First-principles data

Formula	Space group	Method	Result
rhombohedral YNi2RhGa4	R-3m, rhombohedral	r²SCAN	C_abs/V of a small sphere in water (400–700 nm) 19 μm²/μm³; C_abs/V of a small sphere in water (700–1350 nm) 6.2 μm²/μm³
tetragonal SrPt2S3	P41212, tetragonal	r²SCAN	zz component of the Sr electric-field-gradient tensor in its principal axis system 3.95 ×10²¹ V/m²; electric field gradient asymmetry η at the strontium nucleus 0.76; size of the Sr NMR quadrupolar coupling CQ 29.1 MHz; maximum strontium nuclear quadrupole resonance (NQR) frequency 4.62 MHz
cubic Ti6In2O	Fm-3m, cubic	r²SCAN	Pugh ratio (K/G) 2.31; speed of longitudinal sound waves 5.91 km s⁻¹; S-wave velocity VS 3.10 km s⁻¹; average sound velocity 3.46 km s⁻¹; Debye temperature θD 409 K; minimum lattice thermal conductivity 1.1 W/m·K
rhombohedral Y3In3UTe8	R-3m, rhombohedral	r2SCAN+rVV10	E_form -1.10 eV/atom
Ca3Ga2Sn2	Immm	r²SCAN	average Bader charge of Ca 1.38 e; average Bader charge of Ga -0.70 e; average Bader charge of Sn -1.37 e
V2Mo6Cr	P-3m1	r²SCAN	width of the hyperbolic region 0.00 eV; interband ε2 averaged over 800–2500 nm 46
Sc3VO7	C2221	r²SCAN	r2SCAN gap without SOC 1.81 eV
orthorhombic Y2PtAg	Amm2, orthorhombic	r²SCAN	elastic modulus c44 19.6 GPa; elastic modulus c55 34.5 GPa; elastic modulus c66 40.1 GPa
monoclinic SrHClF2	P21/m, monoclinic	r²SCAN	average Bader charge of Sr 1.70 e; average Bader charge of H 0.75 e; average Bader charge of Cl -0.80 e; average Bader charge of F -0.82 e
orthorhombic NbTcP	Pnma, orthorhombic	r²SCAN	E_form -0.80 eV/atom
monoclinic CoSnF4	C2, monoclinic	HSE	calculated Eg 4.19 eV
rhombohedral RbNa2CeCl6	R3, rhombohedral	r2SCAN+U	n-type DOS effective mass 41 m_0; CB effective density of states at room temperature 6.5e+21 cm^-3; ΔE to next CB (same spin) 0.00 eV; E_CBM(opposite spin) − E_CBM 0.84 eV; density of states effective mass of holes 25 m_0; valence-band effective DOS at room temperature 3.2e+21 cm^-3